Computed values

crystal	system	theory	remark	result
S substituting for Al at the (101)[010] symmetric tilt grain boundary in θ-CuAl2	one solute atom per 0.92 nm²	RPBE	not checked against measurements; a lower structure of the clean boundary exists	segregation energy from a substitutional site in bulk CuAl2 (negative if bound) (most stable site) -0.50 eV
S substituting for Al at the metastable form of the coincidence interface of Al-terminated θ-CuAl2(001) with N-terminated WC-type TaN(0001)	substituting for Al 2.0 Å from the interface plane, one solute atom per 1.08 nm², matched at 3:15 surface cells, rotated by 15°, TaN strained by 0.1% and -3.7%	r²SCAN	not checked against measurements; an idealized interface, with no sites tried inside the TaN; the clean interface may be only metastable; a lower structure may exist; the solute relaxes over 1 Å off that site	segregation energy from a substitutional site in bulk CuAl2 (negative if bound) -0.70 eV